Calculated properties

PBEsol predicts that diffusion of Cr along the Σ9 (221)[1-10] symmetric tilt grain boundary of fcc Au (remark: the same calculation in r2SCAN missed its lab check; may depend on the cell's width) has an E_m of the Cr interstitial/interstitialcy along [1-10] of 0.67 eV and an E_m of the Cr interstitial/interstitialcy along [11-4] of 0.67 eV.